First-principles data

Compound; System; Functional; Remark; log10 of the site-normalised net rate (s⁻¹) at 150 °C, parallel reactions not considered; log10 of the site-normalised net rate (s⁻¹) at 250 °C, parallel reactions not considered; log10 of the site-normalised net rate (s⁻¹) at 350 °C, parallel reactions not considered; log10 of the site-normalised net rate (s⁻¹) at 450 °C, parallel reactions not considered
model SiOCH: methylated a-SiO₂, 2.8 Si-CH₃ nm⁻², 1.4 OH nm⁻²; reaction O-H* + SiH3Cl → O-SiH3* + HCl, surface cell area 1.45 nm², p = 10 Pa; transition-state theory on r2SCAN+rVV10; "this method missed its lab check on sticking probabilities; one patch of a glass that a learned potential made; the slab may have a lower form"; -7.4; -5.9; -4.9; -4.1